First-principles data

[HSE06] baddeleyite-type hafnium oxide, Nb–N defect pair (Nb(Hf)–N(i)), charge -1, spin 1/2, about C1 symmetry, nucleus: Hf with 7 O at 2.02 to 2.28 Å, 3.28 Å from the atom with the most spin (remark: hardly checked against measurements for such a metal; this charge is never the stable one; the isotropic part lacks core polarization): isotropic ¹⁷⁷Hf hyperfine coupling a = 7.10 MHz, axial ¹⁷⁷Hf hyperfine coupling b (A∥ = a + 2b) = 0.25 MHz